First-principles data

Crystal, Space group, Case, Theory, Remark, Substitutional energy [eV]
ordered CdSe0.8Te0.2, "Cm, #8", "Ag_Cd defect (next to 4 Se), 1 in 15", r2SCAN meta-GGA, doubtful: it includes the strain energy of another functional's geometry, 1.95
ThRu2Ge2, "I4/mmm, #139", "Bi_Ge defect, 1 in 10", r2SCAN meta-GGA, -, 1.94
ordered W0.25Mo0.75Se2, "Pmm2, #25", "Bi_Mo defect (site 2 of 3), 1 in 6", PBE+D3(BJ), -, 5.21
Al2NP, "R-3m, #166", "S_P defect, 1 in 7", SCAN, doubtful: it includes the strain energy of another functional's geometry, -0.88